DFT results

crystal & space group & system & method & result \\
\hline
W4B3 & - & (010) film, about 8 Å thick & DFT-PBEsol & a-axis lattice constant 4.675 Å; b lattice parameter 11.31 Å; mean nearest-neighbour distance 2.041 Å; z$_{max}$ − z$_{min}$ of the atomic positions 6.483 Å \\
W2Se3Te & P2/m & I substituting for Te, 1 in 4 & r2SCAN+D3(BJ) & a-axis lattice constant 5.801 Å; b lattice parameter 3.353 Å; c-axis length 13.43 Å; doped-site bond distance d$_{avg}$, averaged over the 3 nearest neighbours 2.800 Å; per-atom volume change ΔV/V$_0$ -0.019 % \\
La$_5$Zn$_2$Te & I4/mcm, tetragonal & - & DFT (r2SCAN) & a-axis lattice constant 8.724 Å; c-axis length 12.92 Å \\
NaMg$_2$AlSe$_4$ & I$\bar{4}$2m, tetragonal & - & hybrid DFT (HSE06) & a-axis lattice constant 6.242 Å; c-axis length 10.83 Å; density 3.263 g cm⁻³; mean nearest-neighbour distance 2.491 Å; shortest interatomic distance 2.385 Å \\
HfPtAl & P-62m & Co substituting for Pt (next to 3 Al and 6 Hf), 1 in 9 & DFT-PBEsol & a-axis lattice constant 7.107 Å; c-axis length 3.481 Å; doped-site bond distance d$_{avg}$, averaged over the 9 nearest neighbours 2.666 Å; per-atom volume change ΔV/V$_0$ -1.529 % \\
Ti$_3$V$_2$N$_4$ & C2/m, monoclinic & - & DFT (r2SCAN) & a-axis lattice constant 9.763 Å; b lattice parameter 2.948 Å; c-axis length 7.381 Å; density 5.580 g cm⁻³; mean nearest-neighbour distance 2.027 Å; β (conventional cell) 122.4 deg \\
SrCo$_2$Al$_9$ & P6/mmm, hexagonal & Fe$_{\mathrm{Co}}$, site fraction 1/4 & DFT (r2SCAN) & a-axis lattice constant 7.877 Å; c-axis length 3.885 Å; doped-site bond distance d$_{avg}$, averaged over the 9 nearest neighbours 2.433 Å; per-atom volume change ΔV/V$_0$ 0.335 % \\
Pt$_3$Al & I4/mcm, tetragonal & - & DFT (r2SCAN) & a-axis lattice constant 5.471 Å; c-axis length 7.885 Å \\
Ti$_8$MnCu$_3$ & P4/mmm, tetragonal & Cd$_{\mathrm{Cu}}$ (site 1 of 2), site fraction 1/12 & DFT (r2SCAN) & a-axis lattice constant 2.953 Å; c-axis length 20.91 Å; doped-site bond distance d$_{avg}$, averaged over the 12 nearest neighbours 2.858 Å; per-atom volume change ΔV/V$_0$ 1.256 % \\
Mn$_5$B$_3$ & Fmmm, orthorhombic & P$_{\mathrm{B}}$ (10-fold site), site fraction 1/12 & DFT-PBEsol & a-axis lattice constant 7.537 Å; b lattice parameter 7.537 Å; c-axis length 9.909 Å; doped-site bond distance d$_{avg}$, averaged over the 10 nearest neighbours 2.334 Å; per-atom volume change ΔV/V$_0$ 1.895 % \\
Heusler MgNi$_2$In & - & Pb$_{\mathrm{Mg}}$, site fraction 1/8 & DFT (r2SCAN) & a-axis lattice constant 6.154 Å; doped-site bond distance d$_{avg}$, averaged over the 8 nearest neighbours 2.660 Å; per-atom volume change ΔV/V$_0$ 1.774 % \\
ordered ScAs$_{0.5}$Sb$_{0.5}$ & R$\bar{3}$m, rhombohedral & Ge$_{\mathrm{Sb}}$, site fraction 1/7 & DFT (r2SCAN) & a-axis lattice constant 3.978 Å; c-axis length 19.84 Å; doped-site bond distance d$_{avg}$, averaged over the 6 nearest neighbours 2.801 Å; per-atom volume change ΔV/V$_0$ -1.299 % \\
Sr$_2$ScGaO$_5$ & Cm, monoclinic & - & DFT (r2SCAN) & a-axis lattice constant 8.242 Å; b lattice parameter 15.14 Å; c-axis length 5.712 Å \\
ordered CaZn$_2$In$_{0.5}$Ga$_{1.5}$ & P$\bar{4}$m2, tetragonal & Sn$_{\mathrm{In}}$, site fraction 1/4 & DFT (r2SCAN) & a-axis lattice constant 4.174 Å; c-axis length 11.27 Å; doped-site bond distance d$_{avg}$, averaged over the 8 nearest neighbours 2.841 Å; per-atom volume change ΔV/V$_0$ 0.015 % \\
LaPbO & P4/nmm, tetragonal & - & DFT (r2SCAN) & a-axis lattice constant 4.160 Å; c-axis length 8.411 Å; density 8.262 g cm⁻³; mean nearest-neighbour distance 2.667 Å; average distance between Pb and its 4 nearest neighbours 3.225 Å \\
ScAgTe$_2$ & P$\bar{3}$m1, trigonal & - & DFT (r2SCAN) & a-axis lattice constant 4.213 Å; c-axis length 6.901 Å; density 6.387 g cm⁻³; mean nearest-neighbour distance 2.968 Å; average distance between Te and its 6 nearest neighbours 2.982 Å \\
Hg$_6$ZnSe$_3$Te$_4$ & Cm, monoclinic & - & DFT-PBEsol & a-axis lattice constant 7.695 Å; b lattice parameter 4.443 Å; c-axis length 25.59 Å \\
Te2As2Se & - & sheet & DFT (r2SCAN) & a-axis lattice constant 3.960 Å; z$_{max}$ − z$_{min}$ of the atomic positions 6.595 Å \\
ordered Sn$_{0.125}$Ge$_{0.125}$Si$_{0.75}$ & Pmm2, orthorhombic & - & DFT (r2SCAN) & a-axis lattice constant 3.957 Å; b lattice parameter 3.961 Å; c-axis length 11.25 Å \\
KNa$_2$YCl$_6$ & R3, rhombohedral & Te$_{\mathrm{Cl}}$ (site 1 of 2), site fraction 1/18 & hybrid DFT (HSE06) & a-axis lattice constant 7.222 Å; c-axis length 19.75 Å; doped-site bond distance d$_{avg}$, averaged over the 4 nearest neighbours 3.230 Å; per-atom volume change ΔV/V$_0$ 3.157 % \\
InGa2AlAs4 & P-42m & Sn substituting for In, 1 in 4 & DFT (r2SCAN) & a-axis lattice constant 5.797 Å; c-axis length 5.805 Å; doped-site bond distance d$_{avg}$, averaged over the 4 nearest neighbours 2.625 Å; per-atom volume change ΔV/V$_0$ 1.053 % \\
La$_3$GaO & R$\bar{3}$m, rhombohedral & S$_{\mathrm{O}}$, site fraction 1/7 & DFT (r2SCAN) & a-axis lattice constant 7.169 Å; c-axis length 8.787 Å; doped-site bond distance d$_{avg}$, averaged over the 6 nearest neighbours 2.697 Å; per-atom volume change ΔV/V$_0$ 3.783 % \\
LaSbO$_4$ (lanthanum orthoantimonate) & C2/c, monoclinic & - & DFT-PBEsol & a-axis lattice constant 7.177 Å; b lattice parameter 11.29 Å; c-axis length 5.109 Å \\
Zr$_2$ZnIn & P4/mmm, tetragonal & - & DFT (r2SCAN) & a-axis lattice constant 3.081 Å; c-axis length 8.464 Å \\
Zr$_5$TaRu$_8$Ga$_2$ & P2/m, monoclinic & - & DFT (r2SCAN) & a-axis lattice constant 7.802 Å; b lattice parameter 4.500 Å; c-axis length 7.806 Å; density 10.19 g cm⁻³; mean nearest-neighbour distance 2.705 Å; β (conventional cell) 109.5 deg \\
La$_2$Pd$_4$P$_3$ & I$\bar{4}$m2, tetragonal & - & DFT (r2SCAN) & a-axis lattice constant 4.192 Å; c-axis length 19.37 Å; density 7.771 g cm⁻³; mean nearest-neighbour distance 2.571 Å; shortest interatomic distance 2.337 Å \\
Cd2Zn3Se5 & Cm & - & DFT (r2SCAN) & a-axis lattice constant 7.145 Å; b lattice parameter 20.84 Å; c-axis length 4.119 Å \\
LaAu$_3$As$_2$ & P$\bar{1}$, triclinic & Lu$_{\mathrm{La}}$, site fraction 1/4 & DFT-PBEsol & a-axis lattice constant 4.389 Å; b lattice parameter 7.747 Å; c-axis length 8.240 Å; doped-site bond distance d$_{avg}$, averaged over the 12 nearest neighbours 3.154 Å; per-atom volume change ΔV/V$_0$ -1.314 % \\
Mg$_3$PdGa & Pmmn, orthorhombic & - & DFT (r2SCAN) & a-axis lattice constant 4.452 Å; b lattice parameter 7.871 Å; c-axis length 5.359 Å; density 4.405 g cm⁻³; mean nearest-neighbour distance 2.608 Å; average distance between Ga and its 10 nearest neighbours 2.842 Å \\
CaTi$_2$O$_4$ & Cmcm, orthorhombic & Ta$_{\mathrm{Ti}}$, site fraction 1/12 & DFT (r2SCAN) & a-axis lattice constant 3.093 Å; b lattice parameter 9.712 Å; c-axis length 10.05 Å; doped-site bond distance d$_{avg}$, averaged over the 6 nearest neighbours 2.072 Å; per-atom volume change ΔV/V$_0$ 0.995 % \\
Na$_2$BiInSe$_4$ & P2/m, monoclinic & Pb$_{\mathrm{Na}}$ (site 2 of 2), 8.33% Pb doping & DFT (r2SCAN) & a-axis lattice constant 7.163 Å; b lattice parameter 4.113 Å; c-axis length 7.424 Å; doped-site bond distance d$_{avg}$, averaged over the 6 nearest neighbours 3.004 Å; per-atom volume change ΔV/V$_0$ 1.169 % \\
Ta$_3$Mo$_5$C$_4$N$_4$ & Cm, monoclinic & P$_{\mathrm{C}}$ (site 3 of 3), site fraction 1/8 & DFT (r2SCAN) & a-axis lattice constant 10.18 Å; b lattice parameter 5.902 Å; c-axis length 5.780 Å; doped-site bond distance d$_{avg}$, averaged over the 6 nearest neighbours 2.341 Å; per-atom volume change ΔV/V$_0$ 2.572 % \\